Computed values

## RbYSe₂ (P6₃/mmc)
HSE06 results
theoretical minimum vertical gap between the valence and conduction bands: 3.62 eV
theoretical band gap including spin-orbit coupling: 2.67 eV
theoretical minimum vertical band gap in the presence of SOC: 3.52 eV